First-principles data

- Sr2Y2O5 [Cmcm]: DFT (r2SCAN) heat of formation -3.4 eV/atom
- GaTaO4 [I41md]: DFT (r2SCAN) heat of formation -2.6 eV/atom
- Al35P36H3 [P3m1]: DFT (r2SCAN) heat of formation -0.7 eV/atom
- La5Co21B3 [Cm]: DFT (r2SCAN) net magnetic moment μ 0.9 Bohr magnetons per atom
- ordered Mg0.5Cd0.5Te [I-42d]: HSEsol heat of formation -0.8 eV/atom
- Pr11Bi2V6O28(AsO4)5 [C2]: DFT (r2SCAN) (remark: 4f levels left out) calculated E_gap 2.5 eV
- RbSrLa(PO4)2 [P64]: DFT (PBEsol) heat of formation -2.9 eV/atom
- IrIn31Sb32 [Cm]: DFT (r2SCAN) mass density 5.68 g/cc, E_hull (compound itself excluded from the hull) 37 meV atom⁻¹, E_coh per atom 2.77 eV/atom, electronic DOS g(E_F) 0.08 per eV per atom
- Ba2C20F3 [Pmmm]: DFT (r2SCAN) shear modulus of elasticity 67 GPa, Young modulus 163 GPa
- ReIrAl3 [Cmcm]: DFT (r2SCAN) mass density 11.01 g/cc, E_hull (compound itself excluded from the hull) 70 meV atom⁻¹, E_coh per atom 5.66 eV/atom, electronic DOS g(E_F) 0.28 per eV per atom
- ordered In0.5Al0.5SiSe3 [I4/mcm]: hybrid DFT (HSE06) calculated smallest direct band-gap energy E_g,dir 2.16 eV
- TaNb2Bi [P4/nmm], (001) surface: DFT (r2SCAN) (remark: on (001), O next to Bi, H to Nb) dissociative adsorption barrier of gas-phase H2O (r2SCAN) 2.36 eV, r2SCAN H2O* dissociation barrier 2.47 eV, r²SCAN transition state energy for dissociative chemisorption of H2O 2.36 eV, adsorption energy ΔE_ads of H2O dissociated into neighboring fragments, calculated with r2SCAN 1.75 eV
- SrIr2BeB [I4mm], v_Sr^{0}: DFT (r2SCAN) ΔM_tot per vacancy 0.00 μ_B
- (211)-oriented Fe2AlSi surface [Fm-3m]: DFT (r2SCAN) electron work function 4.5 eV
- Cs2SnO3 [Cmcm]: hybrid DFT (HSE06) heat of formation -1.6 eV/atom
- Hf2Au [P63/mmc], (20-21) surface: DFT (r2SCAN) surface energy per unit area 1.5 J m⁻²